With LDA, we obtain for a (010)-oriented Ta2AsP surface (Imm2, No. 44) (8.4 Å thick film) an average distance from each atom to its closest neighbor of 2.493 Å, a slab thickness d between the centres of the outermost atoms of 6.975 Å and a shortest interatomic contact of 2.427 Å.
With PBE, we obtain for a (010) film of Ta2O5 (about 13 Å thick, with S for the outermost O) an average distance from each atom to its closest neighbor of 2.035 Å, a distance between the outermost atomic planes of 13.05 Å and a separation between a replacement atom and the closest atom in the rest of the thin film of 2.243 Å.
Calculations on a (100)-oriented AlBP2 surface (C2/m, No. 12) (11.7 Å thick film) with PBEsol yield an average distance from each atom to its closest neighbor of 2.006 Å, a slab thickness d between the centres of the outermost atoms of 9.988 Å and a shortest interatomic contact of 1.902 Å.
With PBEsol, we obtain for a (110)-oriented γ-copper monobromide surface (7.9 Å thick film) an average distance from each atom to its closest neighbor of 2.387 Å, a slab thickness d between the centres of the outermost atoms of 5.832 Å and a shortest interatomic contact of 2.381 Å.
Calculations on a (110)-oriented rocksalt hafnium(III) nitride surface (4.8 Å thick film) with PBEsol yield an average distance from each atom to its closest neighbor of 2.190 Å, a slab thickness d between the centres of the outermost atoms of 3.049 Å and a shortest interatomic contact of 2.180 Å.
With rev-vdW-DF2, we obtain for a 2D sheet of GeSb2Se4 (R3m, No. 160) (1 layer thick) an average distance from each atom to its closest neighbor of 2.777 Å, a distance between the outermost atomic planes of 10.54 Å and a cell parameter a of 3.981 Å.
With PBE, we obtain for a (11-20)-oriented Al2NP surface (P3m1, No. 156) (7.0 Å thick film) an average distance from each atom to its closest neighbor of 1.972 Å, a slab thickness d between the centres of the outermost atoms of 6.387 Å and a shortest interatomic contact of 1.816 Å.
Calculations on a (11-20)-oriented CdZnS2 surface (P3m1, No. 156) (3.9 Å thick film) with PBEsol yield an average distance from each atom to its closest neighbor of 2.296 Å, a slab thickness d between the centres of the outermost atoms of 2.542 Å and a shortest interatomic contact of 2.243 Å.
With PBEsol, we obtain for the (11-20) surface of Li2Si (R-3m) (6.5 Å film) an average distance from each atom to its closest neighbor of 2.474 Å, a slab thickness d between the centres of the outermost atoms of 4.379 Å and a shortest interatomic contact of 2.238 Å.
Calculations on the (010) surface of ZrWSi (Ima2) (9.4 Å film) with PBEsol yield an average distance from each atom to its closest neighbor of 2.561 Å, a slab thickness d between the centres of the outermost atoms of 8.038 Å and a shortest interatomic contact of 2.371 Å.
Calculations on a (010)-oriented Si3CSn2 surface (Imm2, No. 44) (11.8 Å thick film) with PBEsol yield an average distance from each atom to its closest neighbor of 2.228 Å, a slab thickness d between the centres of the outermost atoms of 10.25 Å and a shortest interatomic contact of 2.074 Å.
Calculations on a (111)-oriented iron disilicide surface (Fm-3m, No. 225) (6.2 Å thick film) with PBE yield an average distance from each atom to its closest neighbor of 2.287 Å, a slab thickness d between the centres of the outermost atoms of 4.344 Å and a shortest interatomic contact of 2.280 Å.
With r2SCAN, we obtain for a (001)-oriented zirconium titanate surface (P21, No. 4) (10.3 Å thick film) an average distance from each atom to its closest neighbor of 1.970 Å, a slab thickness d between the centres of the outermost atoms of 9.392 Å and a shortest interatomic contact of 1.885 Å.
Calculations on a 2D sheet of Si3H (H → Br in the outermost H layer) with PBE yield an average distance from each atom to its closest neighbor of 2.308 Å, a distance between the outermost atomic planes of 11.57 Å and a separation between a replacement atom and the closest atom in the rest of the thin film of 2.249 Å.
Calculations on a 2D sheet of α-germanium(II) sulfide (1 layer thick) with rev-vdW-DF2 yield an average distance from each atom to its closest neighbor of 2.415 Å, a distance between the outermost atomic planes of 2.579 Å, a cell parameter a of 3.675 Å and a lattice parameter b of 4.323 Å.
Calculations on a (010)-oriented CoNiSi2 surface (Pmn21, No. 31) (15.5 Å thick film) with r2SCAN yield an average distance from each atom to its closest neighbor of 2.252 Å, a slab thickness d between the centres of the outermost atoms of 14.45 Å and a shortest interatomic contact of 2.240 Å.
With PBE, we obtain for a (110)-oriented MgTiAgTl surface (F-43m, No. 216) (4.8 Å thick film) an average distance from each atom to its closest neighbor of 2.802 Å, a slab thickness d between the centres of the outermost atoms of 3.198 Å and a shortest interatomic contact of 2.664 Å.
With PBEsol, we obtain for the (11-20) surface of Ca2SbCl (P3m1) (6.9 Å film) an average distance from each atom to its closest neighbor of 2.798 Å, a slab thickness d between the centres of the outermost atoms of 4.947 Å and a shortest interatomic contact of 2.669 Å.
With PBE, we obtain for a (001)-oriented zinc selenate surface (P2/c, No. 13) (7.2 Å thick film) (remark: doubtful: the cells may differ in a second way, such as a distortion that only some of them made, so their differences needn't come from the stated change) an average distance from each atom to its closest neighbor of 1.715 Å, a slab thickness d between the centres of the outermost atoms of 8.410 Å and a shortest interatomic contact of 1.620 Å.
With PBEsol, we obtain for a (10-10)-oriented CdZrN2 surface (R-3m, No. 166) (5.7 Å thick film) an average distance from each atom to its closest neighbor of 2.024 Å, a slab thickness d between the centres of the outermost atoms of 8.004 Å and a shortest interatomic contact of 1.921 Å.
With r2SCAN, we obtain for a (10-10)-oriented RuNiSi surface (P-62m, No. 189) (5.8 Å thick film) an average distance from each atom to its closest neighbor of 2.382 Å, a slab thickness d between the centres of the outermost atoms of 4.203 Å and a shortest interatomic contact of 2.316 Å.
Calculations on the (0001) surface of alpha-quartz BeF2 (P3121) (12.2 Å film) with r2SCAN yield an average distance from each atom to its closest neighbor of 1.512 Å, a slab thickness d between the centres of the outermost atoms of 11.23 Å and a shortest interatomic contact of 1.401 Å.
With rev-vdW-DF2, we obtain for a 2D sheet of SnGeSe2 (Pmc21, No. 26) (4 monolayers) an average distance from each atom to its closest neighbor of 2.643 Å, a distance between the outermost atomic planes of 19.73 Å and a mean interlayer distance of 5.628 Å.
With PBEsol, we obtain for a (010)-oriented AgBi2S3Br surface (P21/m, No. 11) (4.0 Å thick film) an average distance from each atom to its closest neighbor of 2.493 Å, a slab thickness d between the centres of the outermost atoms of 3.206 Å and a shortest interatomic contact of 2.382 Å.
Calculations on a (010)-oriented Te2GeO6 surface (P21/c, No. 14) (10.3 Å thick film) with PBEsol yield an average distance from each atom to its closest neighbor of 1.896 Å, a slab thickness d between the centres of the outermost atoms of 9.077 Å and a shortest interatomic contact of 1.805 Å.
With PBEsol, we obtain for the (11-20) surface of Mn2SSe (P3m1) (6.0 Å film) (remark: not the ground state) an average distance from each atom to its closest neighbor of 2.333 Å, a slab thickness d between the centres of the outermost atoms of 4.187 Å and a shortest interatomic contact of 2.256 Å.
Calculations on a (11-20)-oriented Zn2SSe surface (R3m, No. 160) (5.8 Å thick film) with PBEsol yield an average distance from each atom to its closest neighbor of 2.301 Å, a slab thickness d between the centres of the outermost atoms of 4.325 Å and a shortest interatomic contact of 2.247 Å.
With PBEsol, we obtain for a (001)-oriented FeB-type hafnium monosilicide surface (15.6 Å thick film) an average distance from each atom to its closest neighbor of 2.555 Å, a slab thickness d between the centres of the outermost atoms of 14.66 Å and a shortest interatomic contact of 2.413 Å.
Calculations on a slab model of the (110) surface of LuAuSn (thickness of about 7 Å, with substitution of the outermost Au by Zn) with PBE yield an average distance from each atom to its closest neighbor of 2.839 Å, a distance between the outermost atomic planes of 4.932 Å and a separation between a replacement atom and the closest atom in the rest of the thin film of 2.816 Å.
With LDA, we obtain for a (11-20)-oriented Cu3Zn surface (R-3m, No. 166) (7.6 Å thick film) an average distance from each atom to its closest neighbor of 2.425 Å, a slab thickness d between the centres of the outermost atoms of 6.497 Å and a shortest interatomic contact of 2.394 Å.
With r2SCAN+D3(BJ), we obtain for a 2D sheet of matlockite-type bismuth(III) oxybromide (2 monolayers) an average distance from each atom to its closest neighbor of 2.607 Å, a distance between the outermost atomic planes of 13.94 Å and a mean interlayer distance of 8.268 Å.
With PBE, we obtain for a (001)-oriented rutile hafnium(IV) oxide surface (19.4 Å thick film) an average distance from each atom to its closest neighbor of 2.030 Å, a slab thickness d between the centres of the outermost atoms of 17.85 Å and a shortest interatomic contact of 1.940 Å.